Calculated properties

Within rVV10, BaTl2S2 in R-3m is found to have a Voigt–Reuss–Hill shear modulus of 15.59 GPa, an E_VRH of 39.76 GPa, a C11 of 56.01 GPa, a C12 of 19.92 GPa, a C13 of 22.08 GPa and a C33 of 33.07 GPa.
Mg2Zr2Zn in I4/mmm was studied in LDA, where its density of states N(E) averaged over approximately EF ± 0.4 eV equals 0.774 states/eV per atom.
Within r²SCAN, Li2HgHF6 in C2/m is found to have a density of states N(E) averaged over approximately EF ± 0.2 eV of 0.309 states/eV per atom.
Within HISS, the (11-20) face of MgPb2S3 in P-3m1 (slab thickness = 12.0 Å) (remark: doubtful: the cells may differ in a second way, such as a distortion that only some of them made, so their differences needn't come from the stated change) is found to have a calculated VBM–CBM gap of 2.45 eV.
Within r²SCAN, a neutral Sn vacancy (next to 3 Si and 1 Sn) in Sn2Ge2Si3 in Cm (42-atom cell, from the pure elements) (remark: doubtful: a label or description may not fit the structure that was computed) is found to have a ΔEf of 1.10 eV.
TaMoC2 in P2 was studied in OFR2, where its calculated VBM–CBM gap equals 0.00 eV.
The (010) face of In3Ga2As4Sb in Cm (slab thickness = 4.2 Å) was studied in HISS, where its ionization potential (IP) equals 5.69 eV.
Within HSE06, the (11-20) surface of Ga3Al2PSb4 in R3m (6.4 Å film) (remark: doubtful: it includes the strain energy of another functional's geometry) is found to have a surface energy per unit area of 0.58 J m-2.
Within r²SCAN, a neutral La vacancy defect (Vac(La)) (site 1 of 2) in La3ScSn12 in P4/mmm (32 atoms per supercell) is found to have a density of states N(E) averaged over approximately EF ± 0.4 eV of 0.510 states/eV per atom.
Within HSE06, double perovskite Sr2GdRuO6 (remark: not the ground state) is found to have a calculated widest DOS gap near the Fermi level EF of 2.244 eV, a calculated HOMO-LUMO energy gap ΔEHL of 2.244 eV and a highest spin moment of any atom of 6.915 Bohr magnetons.
Within r2SCAN+D3(BJ)+SOC, Mg5Pt2 in C2/c is found to have a density of states N(E) averaged over approximately EF ± 0.4 eV of 0.344 states/eV per atom.
Within r²SCAN, substitutional Nb on the Zr site (Nb(Zr)) in HfZrAsP in P63mc (1 out of 8) is found to have an a of 3.731 angstrom, a length of lattice vector c of 12.57 angstrom, a mean distance between the dopant and its 6 nearest neighbours of 2.652 angstrom and a relative change in mean atomic volume of -0.809 %.
The (110) face of TiPdCuIn in F-43m (slab thickness = 11.1 Å) was studied in PBEsol, where its workfunction equals 4.42 eV.
An atomically thin sheet of CaPS3 in R-3 (3L) was studied in HISS, where its calculated direct band gap equals 4.434 eV and its directional harmonic mean hole mass ⟨1/mh*⟩⁻¹ equals 2.357 mₑ.
Substitutional Nb on the Sc site (Nb(Sc)) in thortveitite-type scandium disilicate (1 out of 6) was studied in RS-DDH, where its calculated widest DOS gap near the Fermi level EF equals 3.598 eV, its calculated HOMO-LUMO energy gap ΔEHL equals 3.248 eV, its total magnetization of the cell equals 2 Bohr magnetons and its highest spin moment of any atom equals 1.219 Bohr magnetons.
FeSb2F8 in C2/m was studied in BEEF-vdW, where its highest spin moment of any atom equals 3.675 Bohr magnetons.
The (101) face of HfZr4Zn in P4/mmm (slab thickness = 12.2 Å) was studied in HSE06, where its calculated VBM–CBM gap equals 0.00 eV.
Within DD-r2SCANH, InGaAl2P4 in Pmm2 is found to have a calculated widest DOS gap near the Fermi level EF of 2.405 eV and a calculated HOMO-LUMO energy gap ΔEHL of 2.405 eV.
Within TM, the (110) face of Sc2RuIr in Fm-3m (slab thickness = 6.7 Å) (remark: doubtful: it includes the strain energy of another functional's geometry) is found to have a surface energy per unit area of 2.47 J m-2.
Substitutional Co on the Pd site (Co(Pd)) (next to 3 Ag, 6 Pd and 5 Sc) in Sc3Pd4Ag in R-3m (1 out of 16) was studied in r2SCAN+rVV10, where its density of states N(E) averaged over approximately EF ± 0.4 eV equals 0.580 states/eV per atom.
Substitutional Sb on the Te site (Sb(Te)) in ordered Cd0.75Hg0.25Te in I-42m (1 out of 16) was studied in PBEsol, where its substitutional energy equals 1.30 eV.
Within PBEsol, substitutional Hf on the Mn site (Hf(Mn)) in MnGa4 in R-3m (1 out of 6) is found to have a substitutional energy of 1.24 eV.
Substitutional Pd on the Si site (Pd(Si)) (site 2 of 2) in SiSe2 (silicon diselenide) in P21/c (1 out of 8) was studied in LDA (remark: doubtful), where its total magnetization of the cell equals 0.121 Bohr magnetons and its highest spin moment of any atom equals 0.038 Bohr magnetons.
HfU3N4 in Pm-3m was studied in LDA, where its formation energy per atom equals -1.64 eV atom⁻¹.